Calculated properties

compound	space group	case	functional	remark	result
MgCdZnSe3	P3m1, trigonal	As atom occupying a Se lattice site (AsSe) (next to 1 Cd and 3 Mg), 1 in 12	DFT-r2SCAN	doubtful: the moment doesn't fit the electron count, so bands are partly filled on this k-mesh	M_tot per cell 0.778 μ_B; maximum spin magnetic moment on a single atom 0.317 μ_B
CdZnS2	I-42d, tetragonal	-	DFT-r2SCAN	-	single-crystal elastic constant C44 36.53 GPa; Poisson's ratio from the Hill-averaged bulk and shear moduli 0.339; longitudinal sound speed in the polycrystalline material 4.780 km/s; polycrystalline transverse sound velocity 2.359 km/s; Debye temperature from elastic constants 280.7 K
KSrNb2O6	Cmmm, orthorhombic	S atom occupying an O lattice site (SO) (site 2 of 2), 1 in 18	DFT-PBEsol	-	energy of substitution 4.16 eV
Ti3Al	P63/mmc	Li substituting for Ti, 1 in 18	DFT-HSE06	-	calculated HOMO-LUMO gap 0.000 eV
Fe2Co4NiPd3	P1, triclinic	-	DFT-PBEsol	-	volumetric mass density 10.06 g/cm3; mean nearest-neighbour (NN) spacing 2.462 Å; unit cell dimension a 4.426 Å; lattice parameter b 5.170 Å; unit-cell parameter c 5.720 Å; average distance from Ni to its 12 nearest neighbors 2.584 Å
Fe4Pt4Ni	I4/mmm, tetragonal	-	MACE-MPA-0 (machine-learned potential)	-	ΔE_f -0.14 eV/atom
V4Rh	C2/m, monoclinic	-	DFT-HSE06	-	N(E) within ~0.2 eV of E_F 0.526 states/eV per atom
YAu2Al2	I4/mmm, tetragonal	(100) face, 8.2 Å film	DFT-r2SCAN	doubtful	N(E) within ~0.2 eV of E_F 0.497 states/eV per atom